Calculated properties

[DFT (r2SCAN)] Ta₂CSeTe (space group No. 156), atomically thin sheet, 1 layer (remark: doubtful): work function = 5.08 eV
[MS-PBEl] Ni₅Si (nickel silicide) (space group No. 59), (010) surface plane, 10.9 Å film: work function = 4.21 eV
[r2SCAN+SOC] Pd2Sn3 (space group P63/mmc), (0001) surface, 19.5 Å film: work function = 4.05 eV
[DFT (r2SCAN)] Y₃PdZn₃Ge₂ (yttrium palladium zinc germanide) (space group No. 189), (101̄0) surface plane, 11.8 Å film: work function = 3.02 eV
[rev-vdW-DF2] Rh2Sn (space group Pnma), (110) surface, 10.0 Å film: work function = 4.73 eV
[hybrid DFT (HSE06)] intermetallic Mn₂Co₃Al (space group No. 65), (010) surface plane, 11.9 Å film (remark: doubtful): work function = 4.19 eV
[r2SCAN+rVV10] intermetallic Fe₇Co₂ (space group No. 164), (0001) surface plane, 7.3 Å film: work function = 3.80 eV
[DFT (LDA)] HfNbS₂Te₂ (space group No. 10), atomically thin sheet, 1 layer: work function = 4.94 eV
[hybrid DFT (HSE06)] Sr₂IrO₃ (strontium iridium oxide), slab model of the (100) surface, about 7 Å thick (on the ordered crystal's own axes): work function = 2.07 eV
[DFT (PBEsol)] Co₂C (cobalt carbide) (space group No. 58), (001) surface plane, 7.1 Å film: work function = 5.09 eV
[SCAN+rVV10] HfTa₄C₅ (hafnium tantalum carbide) (space group No. 87), (110) surface plane, 10.0 Å film: work function = 3.89 eV
[DFT (LDA)] intermetallic Fe₅Al₂ (space group No. 166), (101̄1) surface plane, 10.2 Å film: work function = 4.16 eV
[hybrid DFT (HSE06)] Zr4CoAg (space group P4/mcc), (101) surface, 6.2 Å film (remark: doubtful: the k-mesh, or the interpolation on it, may be too coarse): work function = 3.42 eV
[vdW-DF3-opt1] MoVS₃Se (space group No. 8), atomically thin sheet, 2 layers (remark: doubtful): work function = 6.15 eV
[r2SCAN+SOC] Y₆Al₂C (yttrium aluminum carbide) (space group No. 225), (111) surface plane, 11.1 Å film: work function = 3.62 eV
[DFT (r2SCAN)] intermetallic Y₃Au₂Ag₃ (space group No. 189), (101̄0) surface plane, 6.4 Å film: work function = 3.36 eV
[DFT (PBEsol)] SrMnSi (strontium manganese silicide), slab model of the (100) surface, about 10 Å thick (on the ordered crystal's own axes), with Ba for the outermost Sr: work function = 2.65 eV
[DFT (PBEsol)] ScPd4Ga2Al (space group R-3m), (10-10) surface, 3.8 Å film: work function = 3.96 eV
[optPBE-vdW] Y4ZnC2Bi (space group P-6m2), (11-20) surface, 9.1 Å film: work function = 3.26 eV
[DFT (PBEsol)] CaAuBi2 (space group P4/nmm), (101) surface, 12.6 Å film: work function = 4.07 eV
[DFT (r2SCAN)] PdNiP (palladium nickel phosphide), slab model of the (100) surface, about 14 Å thick (on the ordered crystal's own axes): work function = 5.14 eV
[hybrid DFT (HSE06)] intermetallic Ti₂NbMo₃ (space group No. 38), (010) surface plane, 8.7 Å film: work function = 4.43 eV
[DFT (r2SCAN)] LaZrNi₂Ge₂ (lanthanum zirconium nickel germanide) (space group No. 164), (112̄0) surface plane, 6.3 Å film: work function = 3.90 eV
[HSE12] Ag5Al3, (100) film, about 9 Å thick ({103} on the underlying tetragonal axes): work function = 4.30 eV
[DFT (r2SCAN)] intermetallic CaZnIn₄, slab model of the (110) surface, about 13 Å thick (on the ordered crystal's own axes), with Li for the outermost Ca: work function = 4.00 eV
[DFT (PBEsol)] Bi₃Sb₂Te₂ (space group No. 12), (100) surface plane, 14.4 Å film: work function = 4.13 eV
[HSE03] Ta₂NbP (tantalum niobium phosphide), slab model of the (010) surface, about 14 Å thick (on the ordered crystal's own axes), with Mo for the outermost Nb: work function = 4.69 eV
[DFT (PBEsol)] Ti₂RuCoSi₂ (titanium ruthenium cobalt silicide) (space group No. 31), (100) surface plane, 7.6 Å film: work function = 4.52 eV
[HISS] TaMoO₄ (tantalum molybdenum oxide) (space group No. 65), (100) surface plane, 3.5 Å film (remark: doubtful): work function = 6.01 eV
[hybrid DFT (HSE06)] Ir2RhAl8, (001) film, about 11 Å thick (on the ordered crystal's own axes), with Ga for the outermost Al (remark: doubtful): work function = 4.54 eV
[DFT (PBEsol)] CaCuSn (space group P4/nmm), (100) surface, 6.7 Å film: work function = 3.59 eV
[DFT (r2SCAN)] Mg₆Si₂N (space group No. 225), (111) surface plane, 14.6 Å film: work function = 3.94 eV